Computed values

At the GGA-PBEsol level, the band of the skeletal bend at N bonded to two C and Hf (mixed with the Hf-N stretch of N bonded to two C and Hf; rock of CH3 bonded to N; one mode per cell) at the reacting site after the step O-H* + HfCp(NMe2)3 → O-Hf(NMe2)3* + CpH on hydroxylated α-cristobalite SiO2(101) (single silanols, 4.9 OH/nm²) (1.6 nm² surface cell) (remark: such values missed their lab check in r2SCAN+rVV10; the product may have lower forms) shows an ω_harm of 488 1/cm. At the GGA-PBEsol level, the band of the O-H stretch of weakly hydrogen-bonded OH bonded to two Al (the higher in wavenumber of 2 such; one mode per cell) at the reacting site before the step O-SiMe3* + Al2Me6 → O-Al2Me5* + SiMe4 (earlier: SiMe3(NMe2) binds at O-H and loses NMe2 as HNMe2) on hydroxylated α-Al2O3(0001), with 15.3 bridging OH per nm² (1.4 nm² cell) (remark: such values missed their lab check in r2SCAN+rVV10) shows an ω_harm of 3744 1/cm. At the GGA-PBEsol level, the band of the bend of OH bonded to Hf (one mode per cell) at the reacting site before the step O-H* + TaCl5 → O-TaCl4* + HCl on hydroxylated monoclinic HfO2(-111), with 2.3 terminal OH and 2.3 bridging OH per nm² (1.3 nm² cell) (remark: such values missed their lab check in r2SCAN+rVV10) shows an ω_harm of 689 1/cm. At the HSE06 at r2SCAN's lattice level, Si on Zr's site next to interstitial O in monoclinic ZrO2 (P21/c) (charge -2, at a 3-fold site of O, C1 symmetry, local vibrational mode: the 2nd highest of 3) (remark: its lab check passed, but had no case like this) shows a vibrational wavenumber in the harmonic approximation using a cell with 72 sites and a single k point of 924 1/cm. According to PBEsol at r2SCAN's lattice, the complex formed by the gallium vacancy and a nitrogen-for-phosphorus substitution in zinc-blende GaP (F-43m) (charge -3, C3v symmetry, local vibrational mode: the 2nd highest of 2, in a phonon gap) (remark: its lab check passed, but had no case like this) has a vibrational wavenumber in the harmonic approximation using a cell with 64 sites and a single k point of 292 1/cm. According to r2SCAN+rVV10, the band of the scissor of GeH2 bonded to Ge (mixed with the scissor of GeH2 bonded to two Ge; one mode per cell) at the reacting site after the step Ge2H6(g) → Ge2H5* + H* (at the two atoms of one dimer (bare Ge and bare Ge)) on silicon (001) (clean, 2x1 reconstruction) (2.4 nm² surface cell) (remark: the product may have lower forms) has an ω_harm of 831 1/cm and a harmonic wavenumber ν̃ of the deuterated analogue (D instead of H) of 592 1/cm. According to rev-vdW-DF2, the band of the antisymmetric deformation of CH3 bonded to C (2 modes per cell) at the reacting site after the step Ge-H* + Hf(NEtMe)4 → Ge-NEtMe* + HfH(NEtMe)3 on Ge(100)-(2×1), with one H on each dimer atom (1.3 nm² cell) (remark: the product may have lower forms) has an intensity-weighted mean harmonic frequency of 1443 1/cm. According to HSE06 at r2SCAN's lattice, C on Si's site next to interstitial H in 3C-SiC (F-43m) (3C polytype, charge 0, C3v symmetry, local vibrational mode: the 3rd highest of 5, mostly of atoms other than the defect's H and C, degenerate, in a phonon gap) (remark: its lab check passed, but had no case like this) has a harmonic vibrational wavenumber of 729 1/cm.